Calculated properties

Formula	observed	Functional	Remark	Result
film of cubic SrTiO3(100) on cubic KZnF3(100)	-	r²SCAN+rVV10 with HSE06 band edges	-	valence band offset ΔEv (positive if lower in KZnF3) 2.28 eV; conduction band offset ΔEc (positive if lower in KZnF3) -0.763 eV
P-3m1 MgCl2(0001) on P63/mmc MoSe2(0001)	-	r²SCAN+rVV10 with HSE06 band edges	-	valence band offset ΔEv (positive if lower in MoSe2) -3.63 eV; conduction band offset ΔEc (positive if lower in MoSe2) 1.98 eV
film of hexagonal MoTe2(0001) on hexagonal Ba4Ta2O9(0001)	-	r²SCAN+rVV10 with HSE06 band edges	-	valence band offset ΔEv (positive if lower in Ba4Ta2O9) -0.138 eV; conduction band offset ΔEc (positive if lower in Ba4Ta2O9) -4.53 eV
P4/nmm LaOCl(001) on Pnma Sb2Se3(100), fit 2	-	r²SCAN+rVV10 with HSE06 band edges	-	valence band offset ΔEv (positive if lower in Sb2Se3) -2.38 eV; conduction band offset ΔEc (positive if lower in Sb2Se3) 1.88 eV
film of antifluorite Li2O(111) on cubic HfO2(111)	-	r²SCAN+rVV10 with HSE06 band edges	-	valence band offset ΔEv (positive if lower in HfO2) 3.03 eV; conduction band offset ΔEc (positive if lower in HfO2) 4.27 eV
film of SiC(110) [F-43m] on orthorhombic CaSc2O4(100), coincidence cell 2	-	r²SCAN+rVV10 with HSE06 band edges	-	valence band offset ΔEv (positive if lower in CaSc2O4) 1.04 eV; conduction band offset ΔEc (positive if lower in CaSc2O4) -1.93 eV
film of hexagonal MoS2(0001) on SnSe(100) [Pnma]	-	r²SCAN+rVV10 with HSE06 band edges	-	valence band offset ΔEv (positive if lower in SnSe) -0.741 eV; conduction band offset ΔEc (positive if lower in SnSe) -0.277 eV
film of orthorhombic Ca3AsN(110) on tetragonal ScPO4(100)	-	r²SCAN+rVV10 with HSE06 band edges	-	valence band offset ΔEv (positive if lower in ScPO4) 5.52 eV; conduction band offset ΔEc (positive if lower in ScPO4) 0.439 eV
film of trigonal GaAsO4(01-12) on trigonal GeO2(01-11), coincidence cell 2	-	r²SCAN+rVV10 with HSE06 band edges	-	valence band offset ΔEv (positive if lower in GeO2) 2.73 eV; conduction band offset ΔEc (positive if lower in GeO2) 2.61 eV
I41/amd TiO2(101) on F-43m GaN(110)	the interface of GaN with TiO2: valence band offset = 0.09 eV (GaN's edge is the higher, oxidised Ti film, XPS), conduction band offset = 0.34 eV (GaN's edge is the higher, oxidised Ti film, XPS)	r²SCAN+rVV10 with HSE06 band edges	-	valence band offset ΔEv (positive if lower in GaN) -1.71 eV; conduction band offset ΔEc (positive if lower in GaN) -1.12 eV
F-43m ZnTe(110) on R-3m RbTbSe2(10-14)	-	r²SCAN+rVV10 with HSE06 band edges	4f levels left out	valence band offset ΔEv (positive if lower in RbTbSe2) 0.525 eV; conduction band offset ΔEc (positive if lower in RbTbSe2) 0.0202 eV
film of olivine-type BeAl2O4(100) on orthorhombic AlO2H(100)	-	r²SCAN+rVV10 with HSE06 band edges	-	valence band offset ΔEv (positive if lower in AlO2H) 0.933 eV; conduction band offset ΔEc (positive if lower in AlO2H) 1.49 eV
Fm-3m LiI(100) on I-42d AgGaS2(101)	-	r²SCAN+rVV10 with HSE06 band edges	-	valence band offset ΔEv (positive if lower in AgGaS2) -0.497 eV; conduction band offset ΔEc (positive if lower in AgGaS2) 2.20 eV
film of rock-salt MgO(100) on tetragonal KN3(001)	-	r²SCAN+rVV10 with HSE06 band edges	-	valence band offset ΔEv (positive if lower in KN3) 0.762 eV; conduction band offset ΔEc (positive if lower in KN3) 1.93 eV
film of orthorhombic La2TiO5(001) on tetragonal CuGaSe2(110)	-	r²SCAN+rVV10 with HSE06 band edges	-	valence band offset ΔEv (positive if lower in CuGaSe2) -2.54 eV; conduction band offset ΔEc (positive if lower in CuGaSe2) 1.19 eV
film of cubic SrF2(111) on cubic PbS(111)	-	r²SCAN+rVV10 with HSE06 band edges	-	valence band offset ΔEv (positive if lower in PbS) -5.44 eV; conduction band offset ΔEc (positive if lower in PbS) 3.19 eV
F-43m ZnSe(110) on Fm-3m K2Te(111), fit 2	-	r²SCAN+rVV10 with HSE06 band edges	-	valence band offset ΔEv (positive if lower in K2Te) -1.78 eV; conduction band offset ΔEc (positive if lower in K2Te) -2.22 eV
film of SnSe(100) [Pnma] on orthorhombic TlF(100)	-	r²SCAN+rVV10 with HSE06 band edges	-	valence band offset ΔEv (positive if lower in TlF) 1.66 eV; conduction band offset ΔEc (positive if lower in TlF) -0.850 eV
film of TiO2(110) [P4_2/mnm] on tetragonal HfO2(100)	-	r²SCAN+rVV10 with HSE06 band edges	-	valence band offset ΔEv (positive if lower in HfO2) 0.517 eV; conduction band offset ΔEc (positive if lower in HfO2) -2.41 eV
film of tetragonal BiOCl(001) on monoclinic As2Te3(100)	-	r²SCAN+rVV10 with HSE06 band edges	-	valence band offset ΔEv (positive if lower in As2Te3) -3.09 eV; conduction band offset ΔEc (positive if lower in As2Te3) -0.393 eV
R-3c Al2O3(11-23) on Pna21 CdP2(100)	-	r²SCAN+rVV10 with HSE06 band edges	-	valence band offset ΔEv (positive if lower in CdP2) -3.03 eV; conduction band offset ΔEc (positive if lower in CdP2) 3.04 eV
P2/c NiWO4(120) on P-1 HfZrO4(001) [baddeleyite (001)]	-	r²SCAN+rVV10 with HSE06 band edges	-	valence band offset ΔEv (positive if lower in HfZrO4) 0.603 eV; conduction band offset ΔEc (positive if lower in HfZrO4) -0.878 eV
film of orthorhombic AlO2H(100) on orthorhombic ScAlO3(001)	-	r²SCAN+rVV10 with HSE06 band edges	-	valence band offset ΔEv (positive if lower in ScAlO3) 0.161 eV; conduction band offset ΔEc (positive if lower in ScAlO3) 1.48 eV
film of trigonal MgCl2(0001) on cubic ZnSe(110)	-	r²SCAN+rVV10 with HSE06 band edges	-	valence band offset ΔEv (positive if lower in ZnSe) -2.82 eV; conduction band offset ΔEc (positive if lower in ZnSe) 1.84 eV